detailed balance with unit sticking on rev-vdW-DF2 run on I2 adsorbed on Si-terminated IrSi(011) (axes b < a < c) (remark: this method missed its lab check on binding energies; some starts fell apart, so it may be short-lived) finished: log10 k_des(200 °C) in s⁻¹ = 4.0, log10 k_des(300 °C) in s⁻¹ = 5.9, log10 k_des(400 °C) in s⁻¹ = 7.3
RPBE run on Si at the Σ9 (114)[1-10] symmetric tilt grain boundary in bcc Mo, one solute atom per 0.84 nm² (remark: only its sign in r2SCAN was checked against measurements) finished: Rice-Wang change in work of separation per solute atom, solute at its most stable site on either fracture surface (negative if embrittling) = -0.45 eV
r2SCAN meta-GGA run on amorphous Ga2O3, O atom (bonded to 3 Ga at 1.86 to 1.95 Å) (the 3rd highest in coupling of 3 such), defect-free, quenched sample 1 (remark: such values missed their lab check; a learned potential made the glass) finished: ¹⁷O quadrupole coupling constant (C_Q) = 4.98 MHz, asymmetry parameter of the nuclear quadrupole interaction = 0.73
r2SCAN meta-GGA run on Ta vacancy on Al/Ta-terminated D022 Al3Ta(112), ideal cut (remark: this method missed its lab check on pure metals' adatoms; uses lower magnetic states in which it wasn't relaxed) finished: migration barrier along [11-1] = 5.83 eV, total activation energy of diffusion (E_form + E_mig) in the [11-1] direction, stoichiometric crystal at 300 °C = 6.05 eV